Relaxed structures from a DFT study of these cases:
- an O vacancy with added N near the interface of amorphous SiO2 on amorphous InGaZnO4
- an O vacancy near the interface of amorphous SiO2 on amorphous InGaZnO4

They can include metastable forms and reference structures, such as a clean host or a free molecule. Learned potentials proposed many of the starting structures, and made any amorphous part.

A periodic cell (Ga20In20NO149Si35Zn20, charge +1), relaxed in HSE06:
245
Lattice="11 0 0 0 11 0 0 0 26.3236" pbc="T T T"
O 6.823 4.59 0.031
Si 9.194 10.107 0.027
O 7.522 9.946 0.102
O 6.652 1.91 0.347
O 9.64 0.561 0.391
O 1.52 7.552 0.447
O 4.592 3.761 0.516
Ga 6.19 0.171 0.644
Zn 8.748 2.174 0.586
O 2.185 2.416 0.73
Zn 0.407 5.873 0.684
O 1.992 10.34 0.741
In 5.275 5.797 0.882
O 9.476 6.143 1.115
O 6.449 7.517 1.108
O 9.86 9.069 1.133
Ga 0.741 8.937 1.626
In 8.367 7.674 1.8
Zn 2.999 3.79 1.963
In 1.893 0.942 2.189
O 9.023 3.185 2.209
O 1.045 4.656 2.159
O 6.174 10.902 2.432
O 4.269 5.336 2.667
Ga 10.671 3.565 2.856
O 0.708 10.342 3.033
N 0.582 7.592 3.083
Zn 5.062 9.454 3.143
O 5.971 2.818 3.221
O 3.485 10.645 3.226
O 0.467 2.011 3.347
O 2.006 8.112 3.272
O 3.14 2.362 3.421
Zn 7.825 2.49 3.519
O 8.22 8.569 3.637
Ga 5.567 4.509 3.795
Zn 3.575 6.871 3.771
In 4.959 1.145 3.929
O 7.04 5.594 3.916
Zn 0.848 5.787 3.905
Zn 7.508 10.333 3.948
O 5.091 7.929 4.236
Ga 2.117 9.834 4.217
O 8.542 0.875 4.375
O 10.387 4.502 4.495
In 10.651 0.629 4.66
In 10.113 8.109 4.66
Zn 6.883 7.369 4.906
O 2.422 5.997 5.007
O 5.854 10.516 4.973
Ga 2.591 2.144 5.206
O 1.79 0.48 5.374
In 8.464 4.967 5.365
O 4.801 4.522 5.468
O 7.369 3.185 5.611
O 10.708 9.794 5.63
O 8.682 6.986 5.739
O 2.75 8.973 5.734
O 4.304 1.796 5.876
Zn 4.896 9.137 6.044
O 0.246 7.011 6.13
O 1.918 3.5 6.28
O 10.246 1.866 6.352
Zn 10.934 3.688 6.372
Ga 3.214 4.92 6.351
In 8.13 1.401 6.498
Ga 1.953 7.486 6.543
Ga 5.721 3.514 6.753
O 6.258 7.91 6.941
O 8.224 10.456 7.18
O 9.49 4.812 7.278
In 2.051 10.448 7.288
O 3.074 6.356 7.48
Ga 10.072 6.642 7.521
Zn 10.087 9.793 7.487
Ga 4.539 0.952 7.643
O 6.193 1.798 7.595
O 4.278 10.132 7.637
O 6.638 4.912 7.683
Ga 7.548 8.878 7.834
O 4.05 3.843 7.904
O 2.763 1.254 8.13
O 9.234 8.139 8.22
O 1.627 8.592 8.182
Zn 10.462 1.651 8.424
Zn 5.739 6.626 8.424
O 0.324 10.933 8.425
O 8.565 2.251 8.476
Ga 2.432 2.999 8.477
Ga 8.006 4.052 8.63
O 0.603 3.268 8.759
O 0.411 6.162 8.796
In 2.338 6.971 9.427
Ga 6.77 1.504 9.451
O 4.395 7.65 9.522
O 6.894 9.224 9.532
O 5.019 0.745 9.687
Ga 10.825 4.692 9.686
In 4.781 9.632 9.765
O 6.65 3.324 9.922
Zn 4.848 4.084 9.853
O 8.992 4.913 9.937
Zn 0.927 9.639 10.007
O 3.139 3.011 10.26
O 6.346 6.171 10.437
O 3.548 5.55 10.574
O 7.687 0.74 10.828
O 2.873 10.136 10.761
In 8.374 9.704 10.906
O 10.326 10.384 10.852
In 3.174 1.127 11.052
O 1.414 8 11.097
Ga 7.976 5.856 11.232
O 0.577 4.98 11.342
Ga 4.823 6.742 11.335
O 9.806 2.517 11.442
Zn 2.407 4.287 11.539
O 9.015 7.296 11.672
In 7.782 2.654 11.843
Ga 10.617 0.908 11.884
O 1.313 1.605 12.017
O 4.785 8.509 12.057
O 5.75 2.496 12.336
In 0.165 6.916 12.368
Zn 10.603 3.846 12.633
O 7.626 4.639 12.57
In 2.724 8.924 12.75
O 7.595 9.494 12.806
O 3.644 1.151 13.103
O 4.605 5.731 13.079
O 9.953 0.043 13.429
O 2.227 6.868 13.381
Si 5.163 1.555 13.548
O 2.503 4.182 13.467
Zn 8.537 7.916 13.542
Ga 5.779 9.212 13.541
O 5.964 0.143 13.671
O 10.255 5.506 13.65
O 10.431 8.388 13.707
Zn 7.94 0.193 13.792
O 1.391 10.136 13.764
In 6.005 4.25 13.903
Si 3.156 5.638 13.904
In 1.943 2.083 14.027
O 8.263 2.099 14.004
O 10.889 2.691 14.158
Si 10.861 9.877 14.164
O 6.694 7.798 14.421
O 4.102 9.228 14.517
O 5.185 2.566 14.776
Si 9.495 2.552 14.983
Si 9.778 5.459 15.195
O 8.683 6.655 15.418
O 9.107 4.031 15.53
O 6.38 5.339 15.527
O 3.445 5.666 15.489
Si 7.039 6.759 15.637
O 10.37 10.021 15.716
O 2.129 2.018 15.991
O 0.059 5.685 16.13
Si 4.073 9.702 16.087
O 9.74 1.545 16.214
O 5.391 10.614 16.274
O 2.763 10.523 16.52
O 7.902 10.787 16.471
Si 9.511 0.009 16.659
Si 3.608 5.135 17.016
O 4.393 3.748 17.053
O 6.684 7.421 17.061
O 4.251 8.466 17.094
Si 6.514 0.203 17.248
Si 2.484 1.004 17.159
O 6.317 1.799 17.403
O 2.11 4.984 17.63
Si 0.587 5.517 17.633
Si 4.966 2.544 17.936
Si 5.286 7.508 17.877
O 3.797 1.43 18.023
O 4.483 6.12 17.962
O 1.274 0.929 18.225
O 9.931 10.758 18.185
O 0.54 6.998 18.288
O 10.604 4.538 18.474
O 6.449 10.545 18.723
Si 10.921 0.714 19.045
O 10.065 2.068 19.269
O 5.742 8.087 19.327
O 5.358 3.132 19.399
O 2.572 8.094 19.613
Si 10.343 3.574 19.742
Si 1.122 7.38 19.729
Si 5.846 9.616 19.889
O 4.316 9.952 20.32
O 3.124 4.057 20.419
O 0.267 0.045 20.463
O 0.14 8.406 20.497
Si 4.703 3.881 20.648
O 1.296 6.026 20.584
O 0.661 3.491 20.659
O 9.133 4.124 20.69
O 5.274 5.383 20.879
Si 3.304 8.823 20.863
Si 1.757 4.569 21.072
O 6.699 9.808 21.239
Si 0.59 9.731 21.322
O 2.157 9.584 21.709
O 4.016 7.66 21.755
O 4.957 3.023 21.991
Si 4.976 6.407 22.087
Si 8.815 3.992 22.267
O 7.544 3.038 22.503
O 6.412 6.974 22.517
O 1.881 4.664 22.672
O 10.794 9.822 22.704
O 8.849 8.048 22.837
Si 6.715 10.395 22.759
O 6.056 0.865 22.881
Si 6.105 2.462 22.964
O 10.137 3.481 23.045
O 8.498 5.429 22.993
O 8.294 10.614 23.093
Si 7.825 6.883 23.241
O 4.314 5.546 23.323
Si 9.396 9.482 23.377
O 6.02 9.407 23.807
Si 2.869 5.024 23.87
O 5.77 2.965 24.474
Si 10.495 3.507 24.623
O 2.277 6.312 24.677
O 2.903 3.67 24.784
O 0.639 2.408 24.913
O 7.58 6.944 24.863
O 2.788 9.07 24.973
O 9.661 9.433 24.966
O 2.841 0.883 25.073
O 10.808 4.989 25.263
Si 2.174 2.351 25.426
O 9.053 3.24 25.353
Si 2.683 7.565 25.607
In 6.056 8.449 25.554
In 8.669 5.319 25.734
Si 3.068 10.443 25.821
Si 5.914 3.247 26.051
O 4.231 7.255 26.089
O 4.66 10.339 26.303

A periodic cell (Ga20In20NO149Si35Zn20, net moment 1 μB), relaxed in HSE06:
245
Lattice="11 0 0 0 11 0 0 0 26.3236" pbc="T T T"
O 6.854 4.577 0.025
O 4.723 10.329 0.004
O 7.583 9.971 0.145
Si 9.276 10.101 0.068
O 9.709 0.579 0.355
O 6.683 1.907 0.403
O 4.622 3.777 0.545
O 1.576 7.503 0.467
Zn 8.806 2.172 0.591
Zn 0.425 5.854 0.645
Ga 6.244 0.164 0.707
O 2.196 2.471 0.732
O 2.092 10.409 0.796
In 5.338 5.812 0.903
O 9.511 6.135 1.079
O 6.545 7.506 1.104
O 9.94 9.088 1.165
In 8.489 7.711 1.817
Ga 1.032 8.789 1.842
Zn 2.988 3.869 1.989
In 1.917 1.004 2.212
O 9.035 3.245 2.175
O 1.047 4.692 2.166
O 6.061 10.783 2.471
O 4.311 5.413 2.681
O 2.797 8.49 2.828
Zn 4.66 9.384 2.757
Ga 10.679 3.593 2.863
N 0.175 7.51 3.099
O 0.793 10.281 3.112
O 5.986 2.843 3.192
O 0.422 1.99 3.296
O 3.529 10.953 3.343
O 3.11 2.541 3.458
Zn 7.852 2.512 3.48
O 8.133 8.56 3.651
Ga 5.549 4.515 3.802
Zn 3.669 7.002 3.781
O 7.012 5.611 3.935
Zn 0.845 5.859 3.899
Zn 7.427 10.323 3.864
In 5.042 1.21 4.03
O 8.558 0.862 4.241
Ga 2.267 9.86 4.164
O 5.151 8.213 4.307
O 10.373 4.504 4.503
In 10.642 0.612 4.652
In 9.965 8.135 4.731
Zn 6.85 7.395 4.876
O 2.44 6.114 4.959
Ga 2.558 2.198 5.192
O 6.175 10.897 5.273
O 1.74 0.551 5.403
In 8.427 4.95 5.374
O 4.768 4.565 5.469
O 7.312 3.173 5.594
O 2.618 9.005 5.713
O 10.494 9.831 5.69
O 8.603 6.961 5.816
O 4.252 1.867 5.913
Zn 5.086 9.32 6
O 0.195 7.022 6.129
O 10.119 1.856 6.311
O 1.872 3.553 6.281
Zn 10.874 3.652 6.345
Ga 3.165 4.968 6.315
In 7.944 1.26 6.364
Ga 1.896 7.52 6.536
Ga 5.666 3.53 6.753
O 6.249 7.955 6.988
O 9.455 4.795 7.289
In 2.014 10.481 7.263
O 3.004 6.377 7.467
Ga 10.026 6.632 7.522
O 8.173 10.532 7.482
O 6.137 1.845 7.605
Zn 10.042 9.824 7.573
O 4.255 10.154 7.57
Ga 4.51 0.977 7.659
O 6.598 4.915 7.691
O 4.001 3.885 7.909
Ga 7.54 8.861 7.914
O 2.746 1.258 8.187
O 1.605 8.621 8.197
Zn 10.368 1.649 8.343
O 9.227 8.131 8.268
O 8.494 2.234 8.449
Zn 5.716 6.632 8.412
O 0.316 10.971 8.438
Ga 2.395 3.017 8.464
Ga 7.977 4.034 8.607
O 0.562 3.251 8.752
O 0.373 6.162 8.803
Ga 6.819 1.487 9.399
In 2.303 6.968 9.416
O 4.363 7.641 9.515
O 6.854 9.122 9.618
O 5.038 0.716 9.674
Ga 10.792 4.677 9.671
In 4.758 9.622 9.723
Zn 4.834 4.082 9.834
O 6.63 3.305 9.932
O 8.959 4.889 9.935
Zn 0.923 9.637 9.986
O 3.123 3.015 10.258
O 6.31 6.137 10.442
O 3.508 5.556 10.578
O 7.672 0.726 10.837
O 2.866 10.123 10.75
In 8.355 9.699 10.908
O 10.313 10.351 10.855
In 3.161 1.119 11.009
O 1.397 7.994 11.104
Ga 7.947 5.834 11.226
O 0.546 4.964 11.335
Ga 4.794 6.732 11.326
O 9.782 2.502 11.449
Zn 2.381 4.281 11.534
O 8.997 7.262 11.683
In 7.753 2.654 11.813
Ga 10.6 0.892 11.86
O 1.297 1.581 12
O 4.758 8.482 12.073
O 5.738 2.497 12.358
In 0.143 6.899 12.355
Zn 10.58 3.83 12.629
O 7.615 4.627 12.579
In 2.706 8.908 12.735
O 7.582 9.48 12.817
O 3.628 1.135 13.075
O 4.585 5.707 13.082
O 9.945 0.033 13.421
O 2.208 6.852 13.39
Si 5.138 1.538 13.548
O 2.478 4.166 13.466
Zn 8.522 7.896 13.537
Ga 5.765 9.193 13.536
O 5.944 0.129 13.67
O 10.256 5.488 13.66
O 10.416 8.375 13.703
Zn 7.924 0.195 13.754
O 1.383 10.119 13.766
In 5.981 4.224 13.896
Si 3.137 5.619 13.902
In 1.929 2.059 14.004
O 8.248 2.089 14.011
O 10.88 2.677 14.159
Si 10.849 9.864 14.153
O 6.682 7.774 14.422
O 4.097 9.215 14.524
O 5.143 2.542 14.784
Si 9.486 2.535 14.981
Si 9.774 5.441 15.199
O 8.674 6.633 15.423
O 9.107 4.012 15.542
O 6.371 5.312 15.523
O 3.432 5.642 15.49
Si 7.029 6.732 15.631
O 10.366 10.009 15.71
O 2.129 1.996 15.974
O 0.05 5.675 16.142
Si 4.074 9.689 16.087
O 9.736 1.531 16.217
O 5.391 10.603 16.283
O 2.763 10.505 16.524
O 7.904 10.769 16.486
Si 9.512 10.995 16.657
Si 3.605 5.122 17.017
Si 2.486 0.992 17.147
O 4.399 3.74 17.072
O 6.68 7.393 17.059
O 4.253 8.457 17.101
Si 6.516 0.191 17.252
O 6.32 1.788 17.406
O 2.108 4.966 17.637
Si 0.586 5.503 17.64
Si 4.969 2.529 17.942
Si 5.287 7.495 17.877
O 3.798 1.418 18.016
O 4.474 6.112 17.965
O 1.281 0.921 18.221
O 9.943 10.742 18.182
O 0.544 6.984 18.297
O 10.609 4.522 18.485
O 6.455 10.538 18.73
Si 10.934 0.693 19.044
O 10.084 2.048 19.279
O 5.752 8.076 19.325
O 5.361 3.096 19.415
O 2.581 8.087 19.611
Si 1.137 7.366 19.733
Si 10.354 3.555 19.752
Si 5.858 9.604 19.893
O 4.328 9.943 20.32
O 3.136 4.022 20.437
O 0.287 0.018 20.457
O 0.155 8.384 20.513
O 1.324 6.01 20.579
O 0.671 3.485 20.673
Si 4.716 3.854 20.664
O 9.132 4.092 20.688
O 5.285 5.361 20.867
Si 3.321 8.809 20.862
Si 1.774 4.556 21.086
O 6.712 9.796 21.24
Si 0.607 9.714 21.332
O 4.041 7.645 21.742
O 2.175 9.566 21.713
O 4.977 3.012 22.016
Si 5.008 6.396 22.075
Si 8.83 3.977 22.271
O 7.555 3.034 22.53
O 6.451 6.963 22.473
O 1.907 4.676 22.682
O 10.82 9.815 22.717
O 8.877 8.047 22.832
Si 6.748 10.382 22.762
O 6.079 0.848 22.881
Si 6.121 2.445 22.994
O 10.158 3.461 23.031
O 8.532 5.427 22.966
O 8.329 10.612 23.076
Si 7.853 6.877 23.224
O 4.353 5.54 23.313
Si 9.42 9.477 23.394
O 6.075 9.385 23.813
Si 2.904 5.042 23.876
O 5.789 2.92 24.511
Si 10.534 3.498 24.608
O 2.332 6.347 24.662
O 2.946 3.695 24.79
O 7.599 6.922 24.838
O 0.694 2.411 24.881
O 2.819 9.093 25.026
O 9.669 9.418 24.977
O 2.917 0.914 25.095
O 10.846 4.986 25.225
O 9.095 3.233 25.344
Si 2.219 2.372 25.436
Si 2.741 7.574 25.633
In 6.139 8.459 25.583
In 8.692 5.308 25.729
Si 3.123 10.474 25.861
Si 5.935 3.236 26.088
O 4.294 7.263 26.09

A periodic cell (Ga20In20NO149Si35Zn20, charge -1), relaxed in HSE06:
245
Lattice="11 0 0 0 11 0 0 0 26.3236" pbc="T T T"
O 7.62 10.042 0.149
Si 9.305 10.113 0.065
O 9.769 0.592 0.321
O 6.73 1.951 0.43
O 1.582 7.513 0.525
Zn 8.871 2.192 0.561
O 4.667 3.816 0.57
Zn 0.461 5.809 0.571
Ga 6.282 0.209 0.717
O 2.196 2.513 0.692
O 2.269 10.536 0.81
O 9.563 6.021 0.891
In 5.466 5.853 0.958
O 6.784 7.45 1.12
O 9.977 9.103 1.139
Zn 3.01 3.896 1.956
In 8.802 7.544 1.991
Ga 0.833 8.634 2.001
In 1.921 1.022 2.19
O 9.082 3.228 2.169
O 1.081 4.708 2.169
O 6.012 10.813 2.472
O 4.34 5.44 2.688
Zn 4.587 9.408 2.763
Ga 10.714 3.621 2.868
O 2.7 8.474 2.865
N 10.8 7.426 3.066
O 0.747 10.294 3.104
O 6.002 2.865 3.214
O 0.472 2.024 3.335
O 3.143 2.55 3.433
Zn 7.865 2.517 3.436
O 3.501 10.949 3.412
O 8.088 8.573 3.715
Ga 5.547 4.532 3.821
Zn 3.627 6.997 3.769
Zn 7.397 10.323 3.837
Zn 0.755 5.96 3.858
In 5.028 1.229 4.021
O 7.016 5.624 3.953
O 8.541 0.87 4.223
Ga 2.208 9.851 4.161
O 5.101 8.227 4.299
O 10.343 4.489 4.522
In 10.622 0.623 4.639
Zn 6.839 7.427 4.848
In 9.947 8.171 4.801
O 2.374 6.131 4.951
Ga 2.529 2.207 5.151
O 6.17 10.931 5.279
O 1.704 0.577 5.416
In 8.418 4.963 5.39
O 4.742 4.593 5.477
O 7.281 3.198 5.634
O 2.562 9.026 5.731
O 10.489 9.875 5.75
O 4.222 1.889 5.906
O 8.581 6.961 5.905
Zn 5.062 9.339 5.974
O 0.163 7.043 6.196
In 7.9 1.258 6.339
O 10.077 1.861 6.31
O 1.853 3.548 6.274
Zn 10.851 3.652 6.325
Ga 3.116 4.98 6.285
Ga 1.868 7.528 6.54
Ga 5.636 3.544 6.756
O 6.208 7.971 6.981
O 9.432 4.787 7.327
In 1.958 10.497 7.254
O 2.968 6.371 7.466
Ga 9.964 6.651 7.545
O 8.122 10.553 7.509
Ga 4.477 0.985 7.628
O 6.101 1.85 7.611
Zn 9.994 9.861 7.615
O 4.234 10.162 7.553
O 6.557 4.921 7.726
O 3.974 3.889 7.913
Ga 7.502 8.866 7.906
O 2.726 1.253 8.202
O 1.606 8.643 8.234
Zn 10.338 1.669 8.33
O 9.188 8.162 8.32
Zn 5.684 6.634 8.394
O 8.463 2.232 8.458
Ga 2.375 3.017 8.452
O 0.288 10.994 8.469
Ga 7.958 4.033 8.603
O 0.547 3.259 8.752
O 0.323 6.193 8.843
Ga 6.796 1.477 9.388
In 2.277 6.961 9.417
O 4.343 7.631 9.514
O 6.811 9.114 9.615
O 5.015 0.709 9.681
Ga 10.768 4.68 9.667
In 4.72 9.621 9.68
Zn 4.813 4.078 9.815
O 6.605 3.294 9.942
O 8.935 4.857 9.962
Zn 0.911 9.626 9.983
O 3.103 3.012 10.258
O 6.299 6.135 10.457
O 3.487 5.554 10.583
O 7.653 0.715 10.831
O 2.853 10.111 10.758
In 8.33 9.687 10.876
O 10.297 10.314 10.874
In 3.157 1.11 10.99
O 1.389 7.984 11.123
Ga 7.93 5.821 11.236
O 0.528 4.947 11.339
Ga 4.779 6.726 11.321
O 9.77 2.473 11.46
Zn 2.365 4.272 11.531
O 8.992 7.24 11.693
In 7.74 2.651 11.791
Ga 10.589 0.864 11.859
O 1.286 1.551 11.999
O 4.74 8.46 12.087
O 5.737 2.486 12.373
In 0.13 6.882 12.357
Zn 10.566 3.811 12.625
O 7.609 4.611 12.592
In 2.695 8.895 12.728
O 7.568 9.47 12.796
O 3.622 1.123 13.067
O 4.574 5.686 13.086
O 9.942 0.018 13.437
O 2.197 6.836 13.403
O 2.466 4.149 13.467
Zn 8.515 7.898 13.526
Ga 5.758 9.179 13.527
Si 5.129 1.523 13.552
O 5.937 0.115 13.677
Zn 7.918 0.189 13.722
O 10.251 5.47 13.666
O 10.406 8.358 13.721
O 1.379 10.099 13.78
In 5.969 4.205 13.895
Si 3.127 5.601 13.903
In 1.921 2.04 13.993
O 8.241 2.075 14.015
O 10.875 2.666 14.161
Si 10.845 9.847 14.166
O 6.689 7.77 14.424
O 4.097 9.205 14.526
O 5.126 2.525 14.791
Si 9.48 2.521 14.98
Si 9.771 5.424 15.203
O 8.674 6.614 15.436
O 9.104 3.997 15.55
O 6.363 5.303 15.518
O 3.427 5.621 15.493
Si 7.03 6.719 15.628
O 10.373 9.998 15.728
O 2.124 1.977 15.966
O 0.051 5.657 16.143
Si 4.077 9.677 16.085
O 9.737 1.524 16.222
O 5.391 10.592 16.292
O 2.762 10.488 16.524
O 7.907 10.759 16.488
Si 9.513 10.989 16.664
Si 3.605 5.11 17.02
Si 2.484 0.976 17.139
O 4.4 3.73 17.084
O 6.682 7.379 17.058
O 4.255 8.443 17.096
Si 6.522 0.182 17.252
O 6.32 1.778 17.41
O 2.109 4.957 17.643
Si 0.59 5.503 17.641
Si 4.965 2.511 17.948
Si 5.289 7.486 17.875
O 3.795 1.4 18.008
O 4.474 6.104 17.965
O 1.284 0.905 18.218
O 9.936 10.751 18.194
O 0.558 6.995 18.277
O 10.611 4.538 18.499
O 6.476 10.53 18.73
Si 10.94 0.695 19.051
O 10.114 2.062 19.289
O 5.756 8.073 19.319
O 5.345 3.059 19.428
O 2.595 8.117 19.579
Si 1.159 7.382 19.71
Si 10.355 3.572 19.767
Si 5.873 9.599 19.893
O 4.344 9.954 20.304
O 0.293 0.021 20.465
O 3.117 3.97 20.464
O 1.372 6.027 20.543
O 0.175 8.391 20.498
O 0.653 3.537 20.712
Si 4.7 3.819 20.68
O 9.102 4.088 20.672
O 5.253 5.334 20.846
Si 3.337 8.818 20.842
Si 1.786 4.585 21.109
O 6.721 9.782 21.239
Si 0.625 9.713 21.333
O 4.056 7.646 21.706
O 2.197 9.572 21.698
O 4.976 2.985 22.031
Si 5.026 6.397 22.041
Si 8.824 3.962 22.262
O 6.497 6.955 22.34
O 7.543 3.032 22.536
O 1.94 4.781 22.694
O 10.856 9.798 22.725
O 8.908 8.045 22.788
Si 6.785 10.36 22.768
O 6.097 0.82 22.89
Si 6.121 2.418 23.012
O 10.162 3.426 22.978
O 8.547 5.421 22.963
O 8.373 10.62 23.019
Si 7.856 6.893 23.166
O 4.4 5.574 23.31
Si 9.439 9.471 23.38
O 6.182 9.329 23.822
Si 2.949 5.099 23.904
O 5.787 2.881 24.527
Si 10.599 3.474 24.546
O 2.443 6.39 24.744
O 0.762 2.381 24.787
O 2.991 3.726 24.77
O 7.572 6.922 24.762
O 3.018 0.962 25.043
O 9.644 9.41 24.963
O 10.951 4.958 25.105
O 2.869 9.121 25.079
O 9.165 3.219 25.297
Si 2.269 2.389 25.4
In 8.709 5.3 25.572
Si 2.796 7.625 25.745
In 6.266 8.477 25.662
Si 3.223 10.535 25.85
Si 5.958 3.255 26.093
O 4.351 7.344 26.244
O 4.834 10.368 26.249
O 6.888 4.587 26.278

A periodic cell (Ga20In20O150Si35Zn20), relaxed in r2SCAN:
245
Lattice="11 0 0 0 11 0 0 0 26.3236" pbc="T T T"
O 7.551 10.051 0.042
Si 9.217 10.107 0.116
O 6.699 1.944 0.394
Zn 0.708 5.629 0.432
O 9.986 6.612 0.447
O 9.755 0.549 0.462
O 4.601 3.769 0.485
Zn 8.791 2.141 0.627
O 2.071 2.493 0.586
O 2.065 10.485 0.63
Ga 6.264 0.212 0.733
O 1.667 7.597 0.715
In 5.388 5.842 0.941
O 9.709 9.091 1.324
O 9.13 5.81 1.444
O 6.338 7.782 1.368
Ga 0.489 8.634 1.829
Zn 3.059 3.753 1.854
In 1.725 0.936 1.998
O 1.081 4.67 2.13
In 8.319 7.604 2.147
O 9.012 3.168 2.227
O 6.301 10.827 2.526
Zn 5.211 9.105 2.642
O 4.339 5.272 2.677
Ga 10.679 3.575 2.835
O 0.876 10.061 3.03
O 6.024 2.793 3.142
O 10.898 7.431 3.138
O 3.706 10.407 3.069
O 0.373 1.907 3.244
O 3.103 2.233 3.205
Zn 7.852 2.384 3.522
In 4.949 1.073 3.716
Ga 5.694 4.465 3.784
O 7.136 5.639 3.876
Zn 0.825 5.859 3.857
Zn 3.914 6.727 3.922
O 8.105 8.632 3.948
Ga 2.332 9.979 4.182
O 5.205 8.033 4.289
Zn 7.329 10.338 4.332
O 8.539 0.835 4.459
O 10.452 4.473 4.485
In 10.664 0.615 4.718
O 2.422 6.165 4.894
In 9.987 8.194 4.882
Ga 2.641 2.241 5.04
Zn 6.89 7.297 5.082
O 1.932 0.528 5.254
O 4.876 4.77 5.439
In 8.533 4.903 5.352
O 5.699 10.808 5.365
O 4.431 2.099 5.617
O 7.316 3.187 5.627
O 2.752 8.938 5.612
O 10.87 9.826 5.767
O 1.943 3.599 6.05
O 8.665 6.9 5.953
Zn 4.858 9.023 6.019
O 0.218 6.968 6.12
Ga 3.21 4.987 6.285
O 10.3 1.872 6.369
Zn 0.006 3.692 6.4
Ga 1.902 7.532 6.5
In 8.135 1.421 6.568
Ga 5.673 3.553 6.722
Ga 4.743 0.752 6.947
O 6.252 7.872 6.984
O 8.276 10.382 7.059
O 9.531 4.741 7.315
In 2.068 10.485 7.27
O 3.047 6.41 7.418
Ga 10.026 6.616 7.541
Zn 10.137 9.833 7.615
O 4.29 10.066 7.612
O 6.15 1.725 7.657
O 6.635 4.889 7.729
O 3.011 1.281 7.772
O 4.047 3.929 7.842
Ga 7.573 8.857 7.832
O 1.619 8.617 8.143
O 9.273 8.167 8.303
Zn 10.495 1.695 8.449
Ga 2.573 2.894 8.448
O 0.409 0.009 8.491
O 8.617 2.244 8.487
Zn 5.768 6.595 8.459
Ga 8.015 4.009 8.637
O 0.728 3.264 8.685
O 0.4 6.163 8.796
In 2.333 6.945 9.394
Ga 6.577 1.431 9.533
O 4.389 7.622 9.53
O 6.884 9.245 9.499
Ga 10.862 4.649 9.647
In 4.744 9.62 9.745
Zn 4.866 4.116 9.82
O 6.626 3.281 9.935
O 9.012 4.87 9.954
Zn 0.965 9.641 10.023
O 4.995 0.636 10.061
O 3.195 2.948 10.232
O 6.362 6.166 10.453
O 3.561 5.511 10.572
O 7.72 0.743 10.807
O 2.804 10.108 10.806
In 8.39 9.684 10.856
O 10.355 10.356 10.867
O 1.414 7.964 11.074
In 3.231 1.094 11.161
Ga 8.004 5.85 11.229
O 0.603 4.944 11.319
Ga 4.821 6.73 11.343
O 9.845 2.505 11.418
Zn 2.421 4.219 11.509
O 9.031 7.304 11.661
In 7.799 2.66 11.798
Ga 10.653 0.896 11.869
O 1.341 1.623 12.049
O 4.785 8.499 12.07
In 0.166 6.903 12.345
O 5.765 2.511 12.408
Zn 10.623 3.836 12.613
O 7.666 4.638 12.578
In 2.717 8.919 12.748
O 7.597 9.495 12.769
O 4.622 5.732 13.09
O 3.659 1.139 13.226
O 9.973 0.057 13.436
O 2.224 6.859 13.388
O 2.52 4.167 13.455
Zn 8.54 7.936 13.522
Ga 5.782 9.226 13.531
Si 5.191 1.559 13.628
O 10.26 5.501 13.636
O 6 0.144 13.713
Zn 7.968 0.208 13.698
O 10.434 8.388 13.722
O 1.401 10.14 13.807
In 6.038 4.242 13.913
Si 3.164 5.628 13.897
O 8.27 2.111 13.99
In 1.941 2.093 14.075
O 10.896 2.721 14.17
Si 10.864 9.88 14.185
O 6.705 7.822 14.421
O 4.107 9.254 14.533
O 5.232 2.565 14.864
Si 9.492 2.571 14.978
Si 9.78 5.471 15.181
O 8.688 6.67 15.422
O 9.094 4.05 15.529
O 6.369 5.362 15.542
O 3.44 5.658 15.492
Si 7.04 6.781 15.638
O 10.364 10.039 15.741
O 2.098 2.075 16.059
O 0.069 5.697 16.114
Si 4.069 9.746 16.095
O 9.743 1.576 16.222
O 5.372 10.679 16.303
O 2.75 10.563 16.536
O 7.899 10.816 16.499
Si 9.507 0.043 16.675
Si 3.608 5.155 17.027
O 4.394 3.769 17.095
O 6.683 7.453 17.064
O 4.251 8.513 17.112
Si 2.474 1.036 17.202
Si 6.516 0.239 17.272
O 6.327 1.835 17.473
Si 0.594 5.579 17.624
O 2.108 5.013 17.653
Si 5.284 7.544 17.884
Si 4.962 2.569 17.985
O 4.478 6.154 17.971
O 3.797 1.448 18.065
O 0.582 7.091 18.224
O 9.921 10.83 18.215
O 1.281 0.952 18.297
O 10.587 4.649 18.499
O 6.47 10.558 18.741
Si 10.899 0.788 19.088
O 10.071 2.169 19.288
O 5.738 8.106 19.347
O 5.316 3.163 19.462
O 2.601 8.202 19.59
Si 1.145 7.491 19.67
Si 10.313 3.684 19.766
Si 5.884 9.632 19.917
O 0.146 8.508 20.434
O 4.369 10.014 20.376
O 0.195 0.139 20.536
O 3.066 4.1 20.477
O 1.307 6.139 20.528
O 0.605 3.632 20.725
Si 4.642 3.902 20.709
O 9.077 4.237 20.692
Si 3.315 8.901 20.873
O 5.22 5.4 20.953
Si 1.722 4.703 21.105
O 6.779 9.795 21.248
Si 0.569 9.796 21.336
O 2.149 9.666 21.695
O 4.007 7.721 21.764
O 4.855 3.023 22.051
Si 4.95 6.465 22.137
Si 8.753 4.016 22.264
O 7.444 3.106 22.431
O 6.425 6.975 22.522
O 1.82 4.917 22.701
O 10.8 9.787 22.74
O 6.085 0.862 22.829
Si 6.747 10.385 22.775
O 8.864 8.026 22.949
Si 6.058 2.458 22.961
O 10.051 3.371 22.97
O 8.488 5.415 23.125
O 8.315 10.591 23.191
Si 7.79 6.896 23.335
O 4.26 5.676 23.407
Si 9.427 9.463 23.482
O 6.003 9.394 23.783
Si 2.819 5.12 23.936
O 5.783 2.923 24.488
Si 10.508 3.313 24.525
O 0.687 2.217 24.675
O 2.882 3.685 24.688
O 2.244 6.303 24.942
O 7.508 6.952 24.948
O 3.016 0.937 24.968
O 2.859 9.076 25.023
O 10.928 4.763 25.143
O 9.741 9.415 25.068
Si 2.192 2.329 25.296
O 9.084 3.114 25.324
In 8.747 5.249 25.637
In 6.084 8.538 25.61
Si 2.749 7.631 25.779
Si 3.167 10.517 25.787
Si 5.936 3.253 26.057
O 4.312 7.286 26.139
O 6.863 4.6 26.306
O 4.756 10.378 26.311
